DFT results

[PBEsol] Co2Ni2Cu in P-3m1, (10-10) surface, 8.5 Å film: magnetic moment = 0.92 μB/atom
[PBEsol] La2CrAl3 in P63/mmc, (10-10) facet, 9.9 Å film: magnetic moment = 0.47 μB/atom
[PBEsol] NaTmS2 in R-3m, (11-20) facet, 3.9 Å film: magnetic moment = 0.50 μB/atom
[PBEsol] PuZnPd in Imma: magnetic moment = 1.93 μB/atom
[HSE06] Pd2Ni in I4/mmm, (100) surface, 6.8 Å film: magnetic moment = 0.63 μB/atom
[r2SCAN] Sc4CoNi3 in P4/mmm: magnetic moment = 0.15 μB/atom
[HISS] TiMnO4 in P2/c (remark: not the ground state): magnetic moment = 0.50 μB/atom
[r2SCAN] Fe3Al, (10-10) film, about 9 Å thick ({10-10} on the underlying hexagonal axes), with Ru for the outermost Fe: magnetic moment = 1.64 μB/atom
[HSE06] CuAuO2 in P63/mmc, (10-10) facet, 12.9 Å film: magnetic moment = 0.31 μB/atom
[r2SCAN] ScMnRh2 in Fm-3m, (110) facet, 4.4 Å film: magnetic moment = 1.07 μB/atom
[PBEsol+SOC] ScZrRuFe in F-43m, (110) surface, 4.5 Å film: magnetic moment = 0.44 μB/atom
[r2SCAN] Co5NiB2 in C2: magnetic moment = 0.98 μB/atom
[HISS] IrNi4, thin (100)-oriented layer, about 8 Å thick ({310} on the underlying cubic axes), with Cu for the outermost Ni: magnetic moment = 0.84 μB/atom
[N12] U2Ir2Sn in P4/mbm: magnetic moment = 0.42 μB/atom
[TASK] KGeVCl6 in P312: magnetic moment = 0.22 μB/atom
[BEEF-vdW] CrRuIrGa in F-43m, (110) facet, 6.3 Å film (remark: not the ground state): magnetic moment = 0.52 μB/atom
[HSE06] ScMnPt2 in I4/mmm, (100) facet, 4.1 Å film: magnetic moment = 1.19 μB/atom
[HSE06] SmOF in Pnma: magnetic moment = 1.67 μB/atom
[optB86b-vdW+SOC] BaMnIrAs2 in I-4m2, (100) facet, 3.9 Å film (remark: not the ground state): magnetic moment = 0.79 μB/atom
[r2SCAN] VMnFeCo in F-43m (remark: doubtful): magnetic moment = 1.24 μB/atom
[r2SCAN] PdFeTe2 in P-3m1: magnetic moment = 0.74 μB/atom
[r2SCAN] La3FeC3 in Cmcm, (001) surface, 8.2 Å film: magnetic moment = 0.29 μB/atom
[r2SCAN] Co5Pt2 in C2/m: magnetic moment = 1.47 μB/atom
[r2SCAN] Cs2NaTiCl6 in Fm-3m, (110) facet, 14.6 Å film: magnetic moment = 0.10 μB/atom